Calculated properties

compound  symmetry  experimental value  method  result
LiNiMnO4  Imma  -  r2SCAN+U  Λ50 (r2SCAN+U phonon BTE, 300 K) 62.0 nm; Γ_4ph/Γ_total of heat-carrying phonons at 300 K (r2SCAN+U, BTE) 2.7 %
Ti2TaAlC2  P63/mmc  -  r2SCAN  shear modulus 134 GPa; Young's modulus 322 GPa
Cs4 Ir1 O4  C2/m  -  r2SCAN  shear modulus 12 GPa; Young's modulus 32 GPa
tialite (Al2TiO5)  -  linear thermal expansion coefficient = -1.9 10⁻⁶/K (298 to 1273 K, mean linear)  r2SCAN  proportion of the positive part of the thermal expansion coefficient α at 300 K cancelled by phonons with Grüneisen parameter γ < 0, from the r2SCAN functional 1 %; mean linear thermal expansion coefficient at 300 K within the full quasi-harmonic approximation (r2SCAN) 7.2 10⁻⁶/K; r2SCAN thermal pressure coefficient between 300 and 1000 K 5.11 MPa/K